First-principles data

clean Mo(110), ordered monolayer of the alcohol C4H10O (R-OH → RO* + ½ H2, R = butyl), 3.58 molecules per nm², 1 per cell | rev-vdW-DF2 (remark: this kind of calculation missed its lab check; such tilts were far too large) | tilt of the tails from the surface normal: 61 degrees
RhAl in Pm-3m, no. 221, vanadium diffusion by exchange with a vacancy, on Al's site, paired with a vacancy of Al | optB86b-vdW on r²SCAN geometries (remark: the same calculation in r2SCAN missed its lab check) | activation energy of diffusion at a fixed vacancy concentration: 2.68 eV
the reaction CF4* → CF3* + F* on Rh(100) | r²SCAN+rVV10//rev-vdW-DF2 (remark: the same calculation in rev-vdW-DF2 missed its lab check; the program warned about an electronic state) | activation barrier from the adsorbed reactant: 1.73 eV | energy of the transition state relative to the gas-phase reactant: 1.49 eV
amorphous In-Zn-O with In:Zn = 2:1, Zn atom (neighbours O at 1.97, 2.00 and 2.03 Å; H at 1.64 Å; nearest metal Zn at 2.97 Å; 1.64 Å from the defect) at interstitial H (charge -1; as H on metal; nearest metals Zn at 1.6 Å, Zn at 1.8 Å, Zn at 2.9 Å, In at 2.9 Å and In at 3.1 Å) | r²SCAN (remark: such values missed their lab check; a learned potential made the glass; usually not the lowest form at this charge) | quadrupole coupling C_Q of ⁶⁷Zn: -14.6 MHz | field-gradient asymmetry η: 0.37
low-cristobalite SiO2(101) (single-silanol coverage: 4.9 nm⁻²), band of the O-H stretch of weakly hydrogen-bonded OH bonded to Si (the lower in wavenumber of 2 such; 4 modes per cell) at the reacting site before the step O-H* + MoOCl4 → O-MoOCl3* + HCl, 1.6 nm² cell | r²SCAN+rVV10 (remark: such values missed their lab check in r2SCAN+rVV10; rough for a hydrogen-bonded group) | anharmonic wavenumber (Morse estimate): 3498 cm-1
one Li atom on free-standing monolayer h-BN with a four-atom hole (one N and its three neighbours) whose 6 rim atoms each carry one H, at the transition state for passing through | r²SCAN+rVV10 | shortest Li-H distance: 1.95 Å
amorphous In-Ga-Zn oxide (In:Ga:Zn = 2:3:1), O atom (bonded to 2 In, 1 Ga and 1 Zn; 2.88 Å from the defect) at an O vacancy holding one H (charge -1; as H on metal; the missing O was bonded to 1 In and 2 Ga; nearest metals In at 1.8 Å, Ga at 1.8 Å, Ga at 2.4 Å, Zn at 2.8 Å and In at 2.9 Å) | LAK on r²SCAN geometries (remark: such values missed their lab check; a learned potential made the glass; metals trap two of the electrons, and in HSE06 such forms are almost never as stable as charge +1) | quadrupole coupling C_Q of ¹⁷O: -1.63 MHz
interstitial F at the (10-12) twin boundary in WC-type TaN, most stable site, one solute atom per 0.69 nm² | r²SCAN | shortest F-Ta distance from the solute: 2.05 Å | shortest F-N distance from the solute: 2.39 Å | Bader charge of the F solute: -0.83 e | Voronoi volume of the F solute: 12.0 Å³
ordered Hf0.5Zr0.5O2 in Pc, no. 7, La_Hf–Ga_Hf, polar orthorhombic phase, Hf and Zr in alternate (001) planes, charge -2, atom: Ga with 5 O at 1.91 to 2.29 Å, part of the defect | HSE06 ΔSCF on r²SCAN geometries (remark: such values missed their lab check, which had only other elements) | core-level Ga 2p binding-energy shift (relative to Ga on Hf's site at charge -1): -0.08 eV
amorphous Ga-Zn-O with Ga:Zn = 1:1, O atom (neighbours Ga at 1.81 Å (which has 4 O), Zn at 1.87 Å (4 O), Zn at 2.07 Å (5 O); 2.63 Å from the defect) at an O vacancy (charge +2; the missing O was bonded to 2 Ga and 2 Zn; nearest metals Ga at 2.2 Å, Zn at 2.4 Å, Zn at 2.5 Å, Ga at 2.6 Å and Ga at 3.2 Å) | r²SCAN ΔSCF (remark: not checked against measurements; a learned potential made the glass; without the cell's charged background, about 0.2 eV higher per unit of positive charge) | core-level O 1s binding-energy shift (relative to its element's mean in the defect-free film): -0.27 eV
W on Ga's site with added H near the interface of amorphous SiO2 on β-Ga2O3(-201), 2.6 Å into the β-Ga2O3 from interface 1 | HISS (remark: one site in one model; not checked against measurements) | binding energy (positive if bound) relative to a free H atom (charge +3 before and after): 3.25 eV | binding energy (positive if bound) relative to a free H atom (charge +2 before and after): 2.29 eV | binding energy (positive if bound) relative to a free H atom (Fermi level at the VBM of β-Ga2O3): 4.96 eV | binding energy (positive if bound) relative to a free H atom (Fermi level at mid-gap of β-Ga2O3): 2.64 eV
AlSb in F-43m, no. 216, Al recoil, bonded to 4 Sb, 144-atom cell at 0 K, kicked along [0.27 -0.77 1], 48° from pointing at a bonded neighbour, on a line that passes 1.1 Å from the Al atom 4.2 Å ahead, one trajectory after a recoil of 9.95 eV | r²SCAN (remark: not checked against measurements) | energy stored in the relaxed damage: 4.65 eV